Computed values

Compound  Symmetry  Theory  Result
rhombohedral Co8 Sc3 Zn1  R3m  r²SCAN+SOC  magnetic anisotropy constant K 0.41 MJ/m³; magnetocrystalline anisotropy energy 0.051 meV per magnetic atom; anisotropy field 1.4 T; magnetic hardness parameter κ 0.95; theoretical maximum energy product 114 kJ/m³; spin-only saturation magnetization μ₀M_s 0.76 T
rhombohedral F6 Hg1 Li2 Zn1  R3  r²SCAN  electron mass m* in the basal (ab) plane 0.56 m_0; electron effective mass along the c axis 0.57 m_0